TbKS₂ (R3̄m) (evaluated at temperature T = 300 K) was studied in r²SCAN+rVV10, where its median heat-carrier speed in the most thermally conductive direction equals 1.7 km/s and its median lifetime of the phonons responsible for heat conduction along the easiest heat-flow direction equals 11 ps.

Within HSE06+SOC, holes in BaSrMgSb2 (Cmc21) is found to have a Seebeck coefficient at 300 K and a carrier concentration of 1e+18 cm⁻³ of 378 μV K⁻¹, a Seebeck coefficient at 300 K and a carrier concentration of 1e+19 cm⁻³ of 192 μV K⁻¹, a Seebeck coefficient at 300 K and a carrier concentration of 1e+20 cm⁻³ of 81 μV K⁻¹ and a Seebeck coefficient at 300 K and a carrier concentration of 1e+21 cm⁻³ of 24 μV K⁻¹.

Holes in InMoO4F (C2/m) was studied in r²SCAN+SOC (remark: The holes are so heavy that they may hop rather than move in bands, which the calculation assumes), where its Seebeck coefficient at 300 K and a carrier concentration of 1e+18 cm⁻³ equals 758 μV K⁻¹, its Seebeck coefficient at 300 K and a carrier concentration of 1e+19 cm⁻³ equals 560 μV K⁻¹, its Seebeck coefficient at 300 K and a carrier concentration of 1e+20 cm⁻³ equals 362 μV K⁻¹ and its Seebeck coefficient at 300 K and a carrier concentration of 1e+21 cm⁻³ equals 171 μV K⁻¹.

NaMn(SCN)₃·3H₂O (P3̄) was studied in r²SCAN+rVV10, where its root-mean-square displacement of sodium along the c axis at 298 K equals 0.142 Å, its 298 K rms displacement ⟨u_⊥c²⟩^(1/2) of sodium atoms equals 0.206 Å, its root-mean-square displacement of manganese along the c axis at 298 K equals 0.160 Å, its 298 K rms displacement ⟨u_⊥c²⟩^(1/2) of manganese atoms equals 0.143 Å, its root-mean-square displacement of carbon along the c axis at 298 K equals 0.157 Å and its 298 K rms displacement ⟨u_⊥c²⟩^(1/2) of carbon atoms equals 0.146 Å.

Within r²SCAN+SOC, electrons in Sn3SeS2 (P-3m1) (remark: The undoped crystal's own electrons and holes change the coefficient by 10 μV/K or more up to 10¹⁸ per cm³ at 300 K, up to 10¹⁹ at 600 K and up to 10²⁰ at 900 K, and the second set's often at heavier doping and lower temperature too. Those values hang on the gap, and on giving electrons and holes the same relaxation time. r2SCAN usually makes a gap too narrow. HSE06 gives these bands a gap of 0.17 eV) is found to have a Seebeck coefficient at 300 K and a carrier concentration of 1e+18 cm⁻³ of -191 μV K⁻¹, a Seebeck coefficient at 300 K and a carrier concentration of 1e+19 cm⁻³ of -265 μV K⁻¹, a Seebeck coefficient at 300 K and a carrier concentration of 1e+20 cm⁻³ of -97 μV K⁻¹ and a Seebeck coefficient at 300 K and a carrier concentration of 1e+21 cm⁻³ of -26 μV K⁻¹.

vanadium(II) selenide (VSe) (P6₃/mmc) was studied in r²SCAN and HSE06, where its highest polar LO phonon frequency equals 274 cm^-1.

Within r²SCAN+rVV10, ordered InAs₀.₇₅P₀.₂₅ (P4̄3m) (remark: without LO-TO splitting) is found to have a highest Γ-point phonon frequency of 303 cm^-1.

Within r²SCAN+SOC, holes in Sr2MgMoO6 (I4/m) is found to have a Seebeck coefficient at 300 K and a carrier concentration of 1e+18 cm⁻³ of 742 μV K⁻¹, a Seebeck coefficient at 300 K and a carrier concentration of 1e+19 cm⁻³ of 544 μV K⁻¹, a Seebeck coefficient at 300 K and a carrier concentration of 1e+20 cm⁻³ of 346 μV K⁻¹ and a Seebeck coefficient at 300 K and a carrier concentration of 1e+21 cm⁻³ of 154 μV K⁻¹.

Within r²SCAN+SOC, n-type conduction in Ga₂Mg₂Se₂S₃ (P3̄m1) is found to have a Seebeck coefficient at 300 K and a carrier concentration of 1e+18 cm⁻³ of -296 μV K⁻¹, a Seebeck coefficient at 300 K and a carrier concentration of 1e+19 cm⁻³ of -126 μV K⁻¹ and a Seebeck coefficient at 300 K and a carrier concentration of 1e+20 cm⁻³ of -67 μV K⁻¹.

Within r2SCAN meta-GGA, barium closo-dodecaborate (BaB₁₂H₁₂) (P31c) is found to have an average on-site force constant of Ba of 70 N/m, an average on-site force constant of B of 445 N/m and an average on-site force constant of H of 151 N/m.

Within r2SCAN meta-GGA, Fe₂Ba₂OSe₂F₂ (I4/mmm) is found to have an average on-site force constant of Ba of 104 N/m, an average on-site force constant of Fe of 78 N/m, an average on-site force constant of O of 95 N/m, an average on-site force constant of Se of 90 N/m and an average on-site force constant of F of 65 N/m.

Within r²SCAN+U and HSE06, KCoPO₄·H₂O (Pc) is found to have a high-frequency dielectric constant ε∞ of 2.61, an ionic permittivity of 4.28, a refr. index of 1.61, a birefringence of 0.055, a R (below Eg) of 0.055 and an αe of 9.19 Å³ per formula unit.